DFT results

Task: estimate the r2SCAN+rVV10 result for a β-Ga₂O₃ film (C2/m phase, (100) orientation, free-standing, 6 cation layers) (indexed on a 12.2 × 3.0 × 5.8 Å cell, 2×1 cell, bare, doped with 1 Sn for Ga and 1 N for O per 35 Å² cell, dopants in the middle layers) (remark: not checked against measurements).
Answer: mean CN_eff(Sn) 5.9, mean distance from Sn to its bonded neighbours 2.068 Å, average atoms-in-molecules (AIM) charge on tin 2.50 e, mean count of cations coordinating N 4, mean distance from N to its bonded neighbours 1.970 Å and average atoms-in-molecules (AIM) charge on nitrogen -1.59 e